{"formula": "tetragonal LiOH (001)/zinc-blende BeTe (100) interface", "xc": "r2SCAN+rVV10", "work of separation [J/m²]": 0.662, "shortest distance across [Å]": 1.63, "interface dipole [eV]": -3.59}
{"formula": "tetragonal Ni3P (110)/γ-AgI (100) interface", "xc": "r2SCAN+rVV10", "shortest distance across [Å]": 2.58, "interface dipole [eV]": -0.212}